First-principles data

[DD-r2SCAN] c-Si, vacancy-oxygen pair (V(Si)–O(i)), charge-state-specific ground-state geometry: lowest principal value of the force dipole tensor at defect charge q = 0 (positive when it dilates the crystal) = -15.1 eV, second-largest principal component of the elastic dipole tensor for charge state 0 (positive if the defect expands the lattice) = -14.9 eV, largest principal value of the elastic dipole tensor in charge state 0 (positive for lattice expansion) = 3.7 eV